DFT results

## rammelsbergite (nickel diarsenide), (010) surface, As termination above Ni
r2SCAN meta-GGA results
E_vac − E_F: 4.99 eV

## (001) Ga7AuSr2 surface (space group P4mm), Sr termination above Ga
r2SCAN meta-GGA results
E_vac − E_F: 2.11 eV

## (010) Sn8Co2Sr surface (space group Cccm), 2 Sn termination above Sn
r2SCAN meta-GGA results
E_vac − E_F: 4.20 eV

## (001) Al10Au5Gd2Si2 surface (space group I4/mmm), half a plane of Gd termination above Si
r2SCAN meta-GGA results
E_vac − E_F: 3.20 eV

## Mn4CoAl5 (space group P4/mmm), (001) surface, ending in Al over Mn, Al, Mn and Al
r2SCAN meta-GGA results
E_vac − E_F: 4.30 eV

## (110) A15 PtMo3 surface, half a plane of Pt termination above Mo
r2SCAN meta-GGA results
E_vac − E_F: 4.54 eV

## (10-11) delafossite silver nickelate surface (space group R-3m), half a plane of Ni termination above O
r2SCAN meta-GGA results
E_vac − E_F: 4.50 eV

## (100) cubic Laves phase Cu2Mg surface, 2 Cu termination above Mg
r2SCAN meta-GGA results
E_vac − E_F: 4.23 eV

## (110) full-Heusler TiRu2Si surface, TiRu2Si termination above TiRu2Si
r2SCAN meta-GGA results
E_vac − E_F: 4.36 eV

## Ti5NbPt2 (space group P-4m2), (100) surface, ending in TiNbPt over Ti
r2SCAN meta-GGA results
E_vac − E_F: 4.33 eV

## (201) ZrP2S6 surface (space group P42/m), S termination above S
r2SCAN meta-GGA results
E_vac − E_F: 5.71 eV

## (111) AuCu3-type Pd3La surface, Pd3La termination above Pd3La
r2SCAN meta-GGA results
E_vac − E_F: 3.53 eV

## (20-1) NiW2P3 surface (space group C2/m), P termination above P and W2Ni
r2SCAN meta-GGA results
E_vac − E_F: 5.31 eV

## (0001) CuNi surface (space group P63/mmc), Ni termination above Cu
r2SCAN meta-GGA results
E_vac − E_F: 5.21 eV

## SrCaCuGeSi2 (space group Fmmm), (001) surface, ending in half a plane of Ca over Ge
r2SCAN meta-GGA results
E_vac − E_F: 2.76 eV

## (010) Rh3YSi2 surface (space group Imma), Si termination above 2 Rh
r2SCAN meta-GGA results
E_vac − E_F: 4.81 eV